Q: What does GGA-PBE give for ordered Ge₀.₆₂₅Si₀.₃₇₅ [#156]?
A: The formation energy is 0.03 eV per atom.

Task: estimate the GGA-PBE result for Ti₃CN₂ [#71].
Answer: formation energy -1.49 eV per atom